Q: What does r2SCAN give for V_Si near the interface of SiO₂ on the 4H polytype of SiC, (11̄00) face (1.9 Å into the 4H-SiC from interface 1, at a site bonded to 4 C) (remark: one site in one model; shallow levels aren't counted; the defect moves or rebonds away from this site; its rebonding leaves an atom further out short of a bond; a broken-symmetry spin state)?
A: The trap charge state in equilibrium with EF at Ev of 4H-SiC is 2 e and the stable charge q for a Fermi energy at the 4H-SiC conduction-band edge is -2 e.